Calculated properties

Task: estimate the r²SCAN result for Li2RaMg(PO4)2 in P-3, no. 147.
Answer: formation energy -2.83 eV per atom

Task: estimate the r²SCAN result for FePd6Au3 in P21/m, no. 11.
Answer: formation energy -0.13 eV per atom